At the r2SCAN meta-GGA level, an O atom (bonded to 1 In, 1 Ga and 2 Zn at 1.88 to 2.16 Å) in low-density a-InGaZnO4 (ρ = 5.24 g/cm³) (defect-free, quenched sample 7) (remark: such values missed their lab check; a learned potential made the glass) shows a ¹⁷O quadrupole coupling constant (C_Q) of 2.39 MHz and an EFG tensor asymmetry of 0.70.